Computed values

bare molybdenum(110), reaction Ru(tmm)(CO)3 → C7H5O3Ru* + H* (by C-H scission; Ru(tmm)(CO)3 = tricarbonyl(trimethylenemethane)ruthenium) at a full inhibitor layer of ethanol (bound by EtOH → C2H5O* + ½ H2; 5.9 per nm²), in-plane cell area 1.54 nm²
functional: r2SCAN+rVV10
remark: an unconfirmed saddle; the inhibitors move aside, over an unknown barrier
q_Bader of the reacting C atom at the transition state: -0.56 e
q_Bader of the reacting H atom at the transition state: -0.15 e